| formula | symmetry | theory | stiffness matrix element C44 [GPa] | Poisson's ratio (Voigt–Reuss–Hill average) | polycrystalline longitudinal sound velocity [km s⁻¹] | shear sound speed (polycrystalline) [km s⁻¹] | Θ_D (elastic) [K] |
|---|---|---|---|---|---|---|---|
| NiAg8 | I4/mmm | PET-OMat-S (machine-learned potential) | 38.91 | 0.383 | 3.587 | 1.560 | 204.1 |